trigonal K2BaMnV2O8 (No. 164); PBEsol+U; maximum atom-resolved spin moment 4.570 μ_B
tetragonal Co4ZnIn3 (No. 123); LDA; average volume per atom 13.4 Å^3/atom
AgCl4 (C2/m); SCAN+rVV10 (remark: doubtful: it includes the strain energy of another functional's geometry); E_form -0.33 eV atom⁻¹
tetragonal CoAl4Ni2Cu (No. 99); r²SCAN; average volume per atom 11.9 Å^3/atom